harmonic transition-state theory on rev-vdW-DF2 gives the HF* → F* + H* step on Si-terminated Mo3Si(110) carrying a preadsorbed fluorine density of 17.7 per nm² (1.35 nm² cell) (remark: this method missed its lab check on clean surfaces' barriers; the barrier may be too high, as the path starts above the reactants' lowest state; the surface itself rearranges; the layer rearranges into a higher form than its reference, and a lower one may exist) a base-10 logarithm of the reaction probability per incident gas molecule at 300 °C, if not blocked by the layer of -18.4.
ωB97X-D3(BJ) predicts that the pre-reaction complex of the gas-phase protolysis AlH(CH3)2 + CH3C(O)OH → Al(CH3C(O)O)(CH3)2 + H2 (singlet) has an aluminum–hydrogen distance for the bond that the reaction cleaves of 1.67 Å, an aluminum-hydrogen bond order from Mayer analysis for the bond that the reaction breaks of 0.72, a hydrogen–oxygen distance for the bond that the reaction cleaves of 1.03 Å, a hydrogen-oxygen bond order from Mayer analysis for the bond that the reaction breaks of 0.77, an Al-O bond distance (bond that forms during the reaction) of 1.94 Å and an Al-O Mayer bond order (bond formed by the reaction) of 0.52.
optB86b-vdW on r²SCAN geometries predicts that indium in an interstitial position in Ti2AlC (P63/mmc, no. 194) (remark: not checked against measurements; it pushes an atom of Al off its site) has a dissolution energy of In, referenced to bulk In of 0.87 eV.
DFT-r2SCAN gives hexagonal InN (P63mc) with Se substituting for 6.25% of the N atoms (2.0×10²¹ cm⁻³) (periodic array of neutral dopants, at the undoped r2SCAN lattice, no spin-orbit coupling) (remark: not checked against measurements) a number of free electrons per dopant atom of 1.
r²SCAN+rVV10//rev-vdW-DF2 predicts that the reaction Ti(N(CH3)2)3(Cp)* → Ti(cyclo[CCHCHCHCH])(N(CH3)2)3* + H* on Si/Ti-terminated C54-TiSi2(131) (axes a < b < c) (remark: the same calculation in rev-vdW-DF2 missed its lab check; an adsorbate's ring lies on the surface, and has nearly left its metal; the barrier may be too low, as DFT didn't follow the whole path) has an intrinsic activation energy of the surface step, from the adsorbed reactant of 0.09 eV.
HSE06 ΔSCF on r²SCAN+rVV10 geometries gives an O atom (bonded to C, and to Al of the surface; accepting an H bond from O) of intact adsorbed acetic acid on α-Al2O3(1-102) after hydroxylation, with 4.1 OH/nm² in terminal and 4.1 OH/nm² in bridging positions (coverage 0.82 per nm²) (remark: a bond of the surface opens) a BE(O 1s) relative to E_vac of the surface prior to adsorption (single-line experimental calibration) of 536.41 eV and a binding energy offset of the oxygen 1s photoemission peak from the substrate's own peak of 0.65 eV.
B3LYP-D4/C-PCM gives the intermediate for Si-O bond breaking in SiO2 wet etching by aqueous F⁻ (cluster model Si(OH)2F-OSi(OH)3) (6 further explicit waters, etchant at 1 mol/L, associative path; at this point: adduct) a Si–O distance to the leaving group of 1.655 Å.
HSE06 ΔSCF on r²SCAN+rVV10 geometries gives an N atom (in C8H24N4Ta; bonded to 2 C and Ta; one of 2 alike) of reacted Ta(NMe2)5 (split into C8H24N4Ta (on Al and N) and C2H6N (on Al)) on clean (10-10)-oriented AlN surface (coverage 0.59 per nm²) (remark: its lab check passed, but had no case like this; other products may be lower) a BE(N 1s) relative to E_vac of the surface prior to adsorption (single-line experimental calibration) of 404.48 eV and a binding energy offset of the nitrogen 1s photoemission peak from the substrate's own peak of 3.36 eV.